{"compound": "hydrolytic cleavage of the silicon–oxygen bond of the low-k organosilicate model compound Si(CH3)3-OH by H3O⁺ in aqueous acid", "system": "3 additional explicit water molecules, 1 M etchant, direct pathway without adduct formation", "method": "DLPNO-CCSD(T)/CBS//B3LYP-D4 plus ωB97M-V/SMD solvation", "remark": "this method missed its lab check; probably too high, as the hydronium must stay beside the bond", "ΔG of the reactant complex vs. separated reactants (25 °C) [kJ/mol]": 33.5, "Gibbs energy of the transition state relative to the separated reactants (Si-O forms and Si-O breaks, 25 °C) [kJ/mol]": 71.1}
{"compound": "SiFN(CH3)2* dissociation into N(CH3)2* and SiF* on the Si/Ti-terminated Ti5Si3(0001) surface", "method": "harmonic transition-state theory on r²SCAN+rVV10//rev-vdW-DF2", "remark": "the same calculation in rev-vdW-DF2 missed its lab check on barriers; run without spin, with rev-vdW-DF2's change with spin added; the program warned about an electronic state", "200 °C forward rate constant, log10(k/s⁻¹)": -2.4, "300 °C forward rate constant, log10(k/s⁻¹)": 0.4, "400 °C forward rate constant, log10(k/s⁻¹)": 2.4, "log10 kb (s⁻¹ per site, unit coverages) at 300 °C": 1.4}